HSE06 on r2SCAN geometries gives an O atom (bonded to 1 In, 1 Ga and 1 Zn at 1.80 to 2.18 Å) in amorphous InGaZnO4 (defect-free, quenched sample 1) (remark: such values missed their lab check; a learned potential made the glass) a quadrupole coupling C_Q of ¹⁷O of 4.79 MHz.